{"compound": "Ca4LaSe5", "system": "slab cut parallel to the (001) plane, ~15 Å slab cut parallel to {100} of the cubic parent structure, with Sr occupying the outermost Ca sites", "method": "r²SCAN", "electron work function [eV]": 2.03}
{"compound": "Ti5In4", "system": "slab cut parallel to the (110) plane, ≈7 Å thick, In → Sn substitution at the outermost In sites", "method": "HSE", "electron work function [eV]": 4.44}
{"compound": "LaY3Au2", "space_group": "P4/mmm", "method": "SOGGA", "density of states within about 0.4 eV of the Fermi energy [states/eV per atom]": 1.006}
{"compound": "LiScAuAl", "space_group": "F-43m", "system": "(110) surface, 6.8 Å film", "method": "N12-SX", "electron work function [eV]": 3.13}
{"compound": "W2N3", "space_group": "Cm", "system": "neutral N vacancy (site 2 of 4), 30-atom cell, W-rich", "method": "HSE", "remark": "doubtful: it includes the strain energy of another functional's geometry", "formation enthalpy [eV]": 1.98}
{"compound": "Ca2ScO3", "space_group": "Immm", "method": "HSE", "remark": "doubtful: it includes the strain energy of another functional's geometry", "E_form [eV per atom]": -2.91}
{"compound": "LaScGa2", "space_group": "Fm-3m", "method": "PET-OMat-S (machine-learned potential)", "bulk elastic modulus [GPa]": 62}
{"compound": "(100) SrNi2Si surface", "space_group": "Pmmn", "system": "4.0 Å thick", "method": "HSE12s", "computed band gap [eV]": 0.00}
{"compound": "Hf2ZnN", "system": "slab cut parallel to the (11-20) plane, film thickness ~10 Å, plane indexed on the ordered lattice, Mn replacing the outermost Zn atoms", "method": "GGA-PBEsol", "magnetic moment [μ_B/atom]": 0.25}
{"compound": "Y2Sc4InN7", "space_group": "C2/m", "system": "neutral Y-on-Sc antisite defect (site 2 of 2), 42-site supercell", "method": "GGA-PBEsol", "computed widest band gap in the vicinity of the Fermi level [eV]": 0.429, "computed HOMO-LUMO gap [eV]": 0.429}
{"compound": "rock-salt SnTe", "system": "substitutional Fe impurity at the Sn site, 1/16 substitution", "method": "GGA-PBEsol", "net μ_spin per cell [μB]": 4, "largest local spin magnetic moment μ_spin [μB]": 3.175}
{"compound": "ordered W0.25Mo0.75Se1.5Te0.5", "space_group": "Cm", "system": "substitutional Bi impurity at the Se site (site 1 of 3), 1/12 substitution", "method": "HSE", "computed widest band gap in the vicinity of the Fermi level [eV]": 1.039, "computed HOMO-LUMO gap [eV]": 0.000}
{"compound": "(001) FrSnTe3 surface", "space_group": "P-1", "system": "7.1 Å thick", "method": "HSE", "electron affinity (EA) [eV]": 3.12}
{"compound": "NbV4Fe5", "space_group": "P4/mmm", "method": "GGA-PBEsol", "transverse sound velocity vt of the polycrystalline aggregate [km/s]": 3.188, "θD from the mean sound velocity [K]": 468.2}
{"compound": "SrHOBr", "space_group": "C2/m", "system": "(010) surface, 8.5 Å film", "method": "MS1", "VBM depth below vacuum [eV]": 6.05}
{"compound": "(100) ordered ZnS0.6Se0.4 surface", "space_group": "Imm2", "system": "7.7 Å thick", "method": "GGA-PBEsol", "computed direct band gap [eV]": 2.228}
{"compound": "ZrS2", "system": "substitutional vanadium impurity at the Zr site in a sheet, V doping level: 11.1%", "method": "GGA-PBEsol", "net μ_spin per cell [μB]": 1, "largest local spin magnetic moment μ_spin [μB]": 0.850}
{"compound": "(10-10) MgIn2P2 surface", "space_group": "P63/mmc", "system": "10.2 Å thick", "method": "GGA-PBEsol", "density of states within about 0.2 eV of the Fermi energy [states/eV per atom]": 0.629}
{"compound": "Sc5C", "space_group": "R-3m", "system": "(11-20) surface, 8.1 Å film", "method": "GGA-PBEsol", "density of states within about 0.2 eV of the Fermi energy [states/eV per atom]": 1.434}
{"compound": "SrP4", "space_group": "P21/c", "system": "neutral P self-interstitial, 30-site supercell", "method": "r²SCAN", "net μ_spin per cell [μB]": 0.997, "largest local spin magnetic moment μ_spin [μB]": 0.144}
{"compound": "(010) Mg2ZnO3 surface", "space_group": "Ama2", "system": "7.9 Å thick", "method": "DFT-LDA", "remark": "doubtful: it includes the strain energy of another functional's geometry", "γ_surf [J/m^2]": 0.92}
{"compound": "LaAg2Zn", "space_group": "R-3m", "method": "GGA-PBEsol", "V/N [Å^3/atom]": 21.8}
{"compound": "Hf4Ru7Ge6", "space_group": "Im-3m", "system": "neutral Ru-on-Hf antisite defect, 34-site supercell", "method": "GGA-PBEsol", "density of states within about 0.4 eV of the Fermi energy [states/eV per atom]": 0.688}
{"compound": "W2RuPt", "space_group": "I4/mmm", "method": "PET-OMat-S (machine-learned potential)", "Hill-averaged shear modulus GH [GPa]": 156.2, "E_Hill [GPa]": 399.1, "single-crystal elastic constant C11 [GPa]": 414.5, "single-crystal elastic constant C12 [GPa]": 279.1, "single-crystal elastic constant C13 [GPa]": 195.6, "single-crystal elastic constant C33 [GPa]": 519.1}